Computed values

At the r2SCAN+D3(BJ) level, a 2D form of In4TeSeS2 (Pm) (1L) shows an average nearest-neighbor distance ⟨d$_{NN}$⟩ of 2.613 Å, a height difference Δz between the highest and lowest atoms of 5.435 Å, a unit-cell parameter a of 4.019 Å and a unit-cell parameter b of 6.935 Å.

According to GGA-PBE, an AlInN$_2$(11$\bar{2}$0) slab (R3m) (8.3 Å thick layer) has an average nearest-neighbor distance ⟨d$_{NN}$⟩ of 1.930 Å, a film thickness (nucleus to nucleus) of 7.095 Å and a smallest interatomic separation of 1.820 Å.

At the GGA-PBEsol level, a CuSrO$_2$(001) slab (Cmcm) (7.8 Å thick layer) shows an average nearest-neighbor distance ⟨d$_{NN}$⟩ of 2.018 Å, a film thickness (nucleus to nucleus) of 5.951 Å and a smallest interatomic separation of 1.856 Å.

At the GGA-PBEsol level, an Al$_2$Ga$_2$InAs$_5$(100) slab (I$\bar{4}$m2) (4.1 Å thick layer) shows an average nearest-neighbor distance ⟨d$_{NN}$⟩ of 2.423 Å, a film thickness (nucleus to nucleus) of 3.149 Å and a smallest interatomic separation of 2.393 Å.

At the GGA-PBEsol level, the (110) surface of rutile SnO2 (P42/mnm) (13.5 Å film) shows an average nearest-neighbor distance ⟨d$_{NN}$⟩ of 2.032 Å, a film thickness (nucleus to nucleus) of 12.96 Å and a smallest interatomic separation of 1.991 Å.

At the GGA-PBEsol level, a (110) film of GaP (about 10 Å thick, with Sb for the outermost P) shows an average nearest-neighbor distance ⟨d$_{NN}$⟩ of 2.370 Å, a height difference Δz between the highest and lowest atoms of 8.877 Å and a distance from a substituted site to the nearest host atom in the film of 2.541 Å.

At the r²SCAN level, a ScMg$_2$(10$\bar{1}$0) slab (P6$_3$/mmc) (11.1 Å thick layer) shows an average nearest-neighbor distance ⟨d$_{NN}$⟩ of 3.161 Å, a film thickness (nucleus to nucleus) of 9.139 Å and a smallest interatomic separation of 3.114 Å.

According to GGA-PBEsol, an In$_4$AgNi(100) slab (I422) (13.3 Å thick layer) has an average nearest-neighbor distance ⟨d$_{NN}$⟩ of 2.683 Å, a film thickness (nucleus to nucleus) of 12.03 Å and a smallest interatomic separation of 2.582 Å.

According to GGA-PBEsol, the (001) surface of K2NiF4-type Ba2RuO4 (I4/mmm) (6.7 Å film) has an average nearest-neighbor distance ⟨d$_{NN}$⟩ of 2.215 Å, a film thickness (nucleus to nucleus) of 4.083 Å and a smallest interatomic separation of 1.967 Å.

At the r2SCAN+D3(BJ) level, a 2D form of PbF$_4$ (lead(IV) fluoride) (I4/mmm) (number of layers: 2) shows an average nearest-neighbor distance ⟨d$_{NN}$⟩ of 2.036 Å, a height difference Δz between the highest and lowest atoms of 7.818 Å and a mean spacing of neighbouring layers of 3.931 Å.

At the GGA-PBEsol level, a NiFe$_2$Co$_3$(110) slab (Pmm2) (4.0 Å thick layer) shows an average nearest-neighbor distance ⟨d$_{NN}$⟩ of 2.364 Å, a film thickness (nucleus to nucleus) of 2.157 Å and a smallest interatomic separation of 2.331 Å.

At the GGA-PBE level, a Ni$_2$GeSi(010) slab (P2$_1$/m) (6.8 Å thick layer) shows an average nearest-neighbor distance ⟨d$_{NN}$⟩ of 2.283 Å, a film thickness (nucleus to nucleus) of 5.286 Å and a smallest interatomic separation of 2.249 Å.

At the GGA-PBE level, the (010) surface of Ga2Al2P3As (Cm) (7.8 Å film) shows an average nearest-neighbor distance ⟨d$_{NN}$⟩ of 2.357 Å, a film thickness (nucleus to nucleus) of 6.591 Å and a smallest interatomic separation of 2.313 Å.

At the r2SCAN+D3(BJ) level, a 2D form of BiSbI$_6$ (P312) (number of layers: 3) shows an average nearest-neighbor distance ⟨d$_{NN}$⟩ of 3.041 Å, a height difference Δz between the highest and lowest atoms of 17.54 Å and a mean spacing of neighbouring layers of 6.980 Å.

At the GGA-PBEsol level, a NiCoB$_2$(100) slab (P2$_1$/m) (7.4 Å thick layer) shows an average nearest-neighbor distance ⟨d$_{NN}$⟩ of 1.907 Å, a film thickness (nucleus to nucleus) of 6.116 Å and a smallest interatomic separation of 1.704 Å.

According to GGA-PBEsol, the (100) surface of TiSiGe (Fdd2) (3.7 Å film) has an average nearest-neighbor distance ⟨d$_{NN}$⟩ of 2.486 Å, a film thickness (nucleus to nucleus) of 2.785 Å and a smallest interatomic separation of 2.457 Å.